Simulation summary

With GGA-PBEsol, we obtain for NbAg (space group P4/nmm) (remark: doubtful) a mean Fermi velocity of 5.239 10⁵ m/s.

Calculations on Nb$_6$IrSn (space group Pm$\bar{3}$, No. 200) with HSEsol yield a density of states within about 0.2 eV of the Fermi level of 0.768 states/eV per atom.

With BEEF-vdW, we obtain for CoIrAg (space group I4mm, No. 107) a magnetic moment of 0.8 μB per atom.

Calculations on Sr2ScNbO6 (space group C2/m) (+3.6% shear strain between [001] and [010]) with GGA-PBEsol (remark: without LO-TO splitting) yield a highest zone-center phonon of 805 cm⁻¹.

With GGA-PBEsol, we obtain for RhPdZn$_2$ (space group P4/mmm, No. 123) a formation energy of -0.5 eV per atom.

With RS-DDH, we obtain for ordered Hf$_{0.75}$Ti$_{0.25}$O$_2$ (space group C2/m, No. 12) (ε$_{biax}$ = -1.6% in the (001) plane) a calculated smallest direct gap of 4.612 eV.

With GGA-PBEsol, we obtain for BaPdGe$_3$ (space group I4mm, No. 107) (at p = 0.5 GPa) (remark: without LO-TO splitting) a highest zone-center phonon of 207 cm⁻¹.

With SevenNet-0 (machine-learned potential), we obtain for NbS (space group P-6m2) a lowest optical phonon at the zone centre (negative if imaginary) of 210.0 cm⁻¹.